First-principles data

1. monoclinic Sr₃Ir₄Zn₂ [C2/m]: DFT-r2SCAN (remark: metallic, and in good metals electrons carry most of the heat) Pugh's ratio B/G 2.67, speed of longitudinal sound waves 3.77 km s⁻¹, transverse elastic wave velocity vt 1.88 km s⁻¹, average speed of sound 2.11 km s⁻¹, Debye temperature 223 K, κph,min 0.53 W/(m·K)